Simulation summary

non-crystalline InGaZnO4, In atom (neighbours O at 2.03, 2.13, 2.15, 2.15 and 2.17 Å; nearest metal Ga at 2.93 Å; 2.33 Å from the defect) at an O vacancy (charge +1; the missing O was bonded to 3 In and 1 Ga; nearest metals In at 2.1 Å, In at 2.2 Å, In at 2.3 Å, Ga at 2.3 Å and Ga at 3.3 Å) | LAK on r2SCAN geometries (remark: a learned potential made the glass; it may ionize in a larger cell; this form is never the stable one in HSE06) | net s spin on the atom (in its PAW sphere) 0.007 electrons | net p spin on the atom (in its PAW sphere) 0.003 electrons | net d spin on the atom (in its PAW sphere) 0.003 electrons
amorphous gallium-zinc oxide (5:1 Ga:Zn), Ga atom (neighbours O at 1.82, 1.85 and 1.86 Å; H at 1.67 Å; nearest metal Ga at 3.07 Å; 1.67 Å from the defect) at an O vacancy holding one H (charge 0; as H on metal; the missing O was bonded to 3 Ga; nearest metals Ga at 1.8 Å, Ga at 1.9 Å, Ga at 2.8 Å, Ga at 2.9 Å and Zn at 3.4 Å) | HSE06 on r2SCAN geometries (remark: a learned potential made the glass; the structure isn't a minimum in HSE06; this form is never the stable one in HSE06) | net s spin on the atom (in its PAW sphere) 0.020 electrons | net p spin on the atom (in its PAW sphere) 0.035 electrons | net d spin on the atom (in its PAW sphere) 0.005 electrons
non-crystalline Ga2O3, O atom (neighbours Ga at 1.81 Å (which has 4 O), Ga at 1.96 Å (5 O), Ga at 2.01 Å (4 O); 2.83 Å from the defect) at an O vacancy holding two H (charge +1; as one H on metal and a hydroxyl; the missing O was bonded to 3 Ga; nearest metals Ga at 1.9 Å, Ga at 1.9 Å, Ga at 2.5 Å, Ga at 3.3 Å and Ga at 3.5 Å) | LAK on r2SCAN geometries (remark: a learned potential made the glass; this form is never the stable one in HSE06) | net s spin on the atom (in its PAW sphere) 0.011 electrons | net p spin on the atom (in its PAW sphere) 0.069 electrons